Calculated properties

tetragonal ordered GeTe₀.₈Se₀.₂ (I4/mmm, No. 139)
functional: HSE06
calculated VBM–CBM gap: 0.34 eV

thortveitite-type Sc₂Si₂O₇
functional: HSE06
calculated VBM–CBM gap: 6.39 eV